Simulation summary

[r2SCAN+rVV10] monoclinic PbTl2GeBr6 (space group P21/c, monoclinic): absolute value of the nuclear quadrupole coupling constant of germanium = 1.73 MHz, highest nuclear quadrupole resonance frequency of germanium = 0.275 MHz
[r2SCAN+rVV10] monoclinic SnTiK2Cl8 (space group P2/m, monoclinic): absolute value of the nuclear quadrupole coupling constant of titanium = 3.28 MHz, highest nuclear quadrupole resonance frequency of titanium = 0.691 MHz, EFG Vzz (Sn) = -15.0 ×10²¹ V/m², electric field gradient asymmetry η at the tin nucleus = 0.47